Calculated properties

Crystal	Functional	Remark	Thermochemical threshold energy at 0 K [eV]
gas-phase dissociative electron attachment e⁻ + GaH2(NEt2) → GaH(NEt2) + H⁻	CCSD(T)//ωB97X-D3(BJ)	not checked against measurements	2.78